Simulation summary

[PBEsol] trigonal SnSi2CGe2 (space group P3m1), at p = 15 GPa: theoretical bandgap = 0.0 eV
[r2SCAN] tetragonal GeSc2S4 (space group I-4m2): theoretical bandgap = 0.3 eV